crystal	case	functional	remark	Al(film)–Al(electrode) contacts per unit interface area [per nm²]	minimum separation between Al atoms of the film and Al atoms of the electrode [Å]	mean interatomic distance for film–electrode Al···Al contacts [Å]	areal density of contacts between scandium in the film and aluminum in the electrode [per nm²]	smallest interatomic separation between film-side Sc and electrode-side Al [Å]	average contact length d_avg from scandium in the film to aluminum in the electrode [Å]
short-circuited IrAl(001)/wz-Al₀.₆₇Sc₀.₃₃N(0001)/IrAl(001) heterostructure with each electrode terminated by its Al plane	8 cation planes thick, ordered alloy with zigzag chains of the rarer cation, CsCl-type IrAl strained to fit the film, abrupt single-domain model, at the interface that the polarization points toward	r2SCAN+rVV10	not checked against measurements; the electrode is strained by up to 5.7%	6.0	2.73	2.79	4.8	2.95	3.08
Al(111)/wz-Al₀.₆₇Sc₀.₃₃N(0001)/Al(111) heterostructure under short-circuit conditions	8 cation planes thick, ordered alloy with zigzag chains of the rarer cation, fcc Al strained to fit the film, abrupt single-domain model, with 1 N added for each outermost cation at its top interface, polarized away from the top interface, at the interface that the polarization points toward	r2SCAN+rVV10	not checked against measurements; an electrode reconstructed	3.6	2.77	2.77	10.9	3.14	3.15